crystal  space group  system  method  theoretical minimum direct energy gap [eV]  experiment
trigonal BaZnSe2  P3m1, #156  at 2 GPa  HSE06@PBE  1.902  -
cubic barium metastannate  Pm-3m, #221  started as P4mm  DFT (PBEsol)  1.194  smallest direct gap 3.5 eV (single crystal, onset of direct absorption, approximate, ellipsometry)